DFT results

| formula | space group | functional | result | experimental value |
|---|---|---|---|---|
| perovskite CaPbO$_{3}$ | - | DFT-HSE06 | computed minimum vertical gap between the valence and conduction bands 1.71 eV; computed SOC-corrected band gap 1.70 eV | - |
| Cs2NaAlF6 | Fm-3m | DFT-HSE06 | computed minimum vertical gap between the valence and conduction bands 9.08 eV; density ρ 4.39 g cm⁻³; ΔE vs. competing phases 18 meV/atom | - |
| RbAg5S3 | P4/nbm | DFT-HSE06 | computed minimum vertical gap between the valence and conduction bands 0.51 eV | - |
| CaYON | P4/mmm | DFT-HSE06 | computed minimum vertical gap between the valence and conduction bands 1.75 eV | - |
| TlAgP$_{2}$S$_{6}$ | C2 | r2SCAN+rVV10 | computed minimum vertical gap between the valence and conduction bands 0.68 eV | - |
| Lu2Hf2O7 | P1 | DFT-r2SCAN | computed minimum vertical gap between the valence and conduction bands 4.46 eV; computed SOC-corrected band gap 4.41 eV | - |
| RbCuHgF$_{6}$ | F$\bar{4}$3m | DFT-HSE06 | computed minimum vertical gap between the valence and conduction bands 2.54 eV; density ρ 5.26 g cm⁻³ | - |
| Rb$_{2}$SnGeF$_{6}$ | Pm | DFT-HSE06 | computed minimum vertical gap between the valence and conduction bands 4.79 eV | - |
| Li$_{2}$BaF$_{4}$ | P4/nbm | DFT-r2SCAN | computed minimum vertical gap between the valence and conduction bands 7.43 eV | - |
| Sc(SO4)Cl | C2/c | DFT-HSE06 | computed minimum vertical gap between the valence and conduction bands 5.95 eV | - |
| LiGeBO4 | I212121 | DFT-HSE06 | computed minimum vertical gap between the valence and conduction bands 5.95 eV | - |
| Ba$_{2}$ZrGeO$_{6}$ | P6$_{3}$/mmc | DFT-HSE06 | computed minimum vertical gap between the valence and conduction bands 5.19 eV | - |
| Ra$_{2}$TeF$_{2}$ | P$\bar{3}$m1 | r2SCANh | computed minimum vertical gap between the valence and conduction bands 2.75 eV; density ρ 6.51 g cm⁻³; ΔE vs. competing phases 74 meV/atom | - |
| Li$_{2}$ZnSiS$_{4}$ | Pc | DFT-HSE06 | computed minimum vertical gap between the valence and conduction bands 4.70 eV | - |
| PbICl | Amm2 | DFT-HSE06 | computed minimum vertical gap between the valence and conduction bands 3.15 eV | - |
| KInSn$_{2}$S$_{6}$ | C2/m | DFT-HSE06 | computed minimum vertical gap between the valence and conduction bands 2.71 eV | - |
| CsCr$_{2}$F$_{6}$ | C2 | r2SCAN+U | computed minimum vertical gap between the valence and conduction bands 1.52 eV | - |
| LiSrP | P$\bar{6}$m2 | HSEsol | computed minimum vertical gap between the valence and conduction bands 1.70 eV; density ρ 3.18 g cm⁻³ | - |
| KAlH$_{4}$ | I4$_{1}$/a | DFT-HSE06 | computed minimum vertical gap between the valence and conduction bands 6.17 eV; density ρ 1.26 g cm⁻³; ΔE vs. competing phases -40 meV/atom | KAlH4 (phase not stated): density = 1.28 g/cm³ (experimental density, tetragonal) |
| Rb$_{2}$NaFe$_{3}$O$_{6}$ | I2$_{1}$2$_{1}$2$_{1}$ | DFT-r2SCAN | computed minimum vertical gap between the valence and conduction bands 2.50 eV | - |
| LuAuGe | F-43m | DFT-HSE06 | computed minimum vertical gap between the valence and conduction bands 0.27 eV | - |
| BaNi$_{2}$F$_{6}$ | Fm$\bar{3}$m | DFT-PBE | computed minimum vertical gap between the valence and conduction bands 1.57 eV | - |
| Mn2ScMoO6 | R3 | r2SCAN+U | computed minimum vertical gap between the valence and conduction bands 1.00 eV | - |
| BeP$_{2}$N$_{4}$ | I$\bar{4}$2d | DFT-PBE | computed minimum vertical gap between the valence and conduction bands 3.70 eV | - |
| CsVN2 | Fd-3m | DFT-HSE06 | computed minimum vertical gap between the valence and conduction bands 1.30 eV | - |
| ThCm$_{2}$O$_{5}$ | R$\bar{3}$m | DFT-HSE06 | computed minimum vertical gap between the valence and conduction bands 4.98 eV | - |
| LiBiBr$_{6}$ | P312 | HSEsol | computed minimum vertical gap between the valence and conduction bands 1.29 eV; density ρ 4.40 g cm⁻³ | - |
| Mg2Hf5O12 | P1 | DFT-HSE06 | computed minimum vertical gap between the valence and conduction bands 6.15 eV | - |
| Ba$_{2}$OICl | C2/m | DFT-HSE06 | computed minimum vertical gap between the valence and conduction bands 4.62 eV | - |
| LiTlO$_{2}$ | I4$_{1}$/amd | r2SCANh | computed minimum vertical gap between the valence and conduction bands 2.48 eV; computed SOC-corrected band gap 1.16 eV; density ρ 8.56 g cm⁻³; ΔE vs. competing phases 34 meV/atom | - |
| perovskite Na$_{2}$TiTeO$_{6}$ | - | DFT-HSE06 | computed minimum vertical gap between the valence and conduction bands 3.63 eV | - |
| NbMo$_{2}$Te$_{5}$I | R3m | DFT-HSE06 | computed minimum vertical gap between the valence and conduction bands 0.53 eV | - |